Calculated properties

Task: estimate the r2SCAN+rVV10 result for a surface F atom (bonded to 2 Al; 0.1 Å above the adsorbate-free surface's top heavy atom) beside intact adsorbed BCl3 on amorphous Al2O3 with 7.2 F per nm² (coverage 0.90 per nm²) (remark: one small patch, and a learned potential made the glass; the surface is metastable, as it has a lower form; partly dissociated, with a bond stretched by over 18%; at best metastable, as a reacted form is lower; a bond of the surface opens).
Answer: bond length F-Al 1.85 Å